First-principles data

crystal; system; method; remark; O 1s core-electron binding energy (CEBE) from the adsorbate-free substrate's vacuum level on a scale anchored to one measured line [eV]; O 1s CLS relative to the substrate component [eV]
silanol-terminated SiO2 (α-cristobalite, (101) face) with 4.9 single ≡Si–OH sites per nm²; "surface O atom (bonded to H and Si, and to Hf of the adsorbate; level with the adsorbate-free surface's top heavy atom) beside the adsorbed product of the step O-Hf(NEtMe)3* + H2 → O-HfH(NEtMe)2* + HNEtMe (earlier: Hf(NEtMe)4 binds at O-H and loses NEtMe as HNEtMe), adsorbed at a surface density of 0.61 × 10¹⁴ per cm²"; HSE06 ΔSCF on r²SCAN+rVV10 geometries; "its lab check passed, but had no case like this; the product may have lower forms"; 538.96; 1.00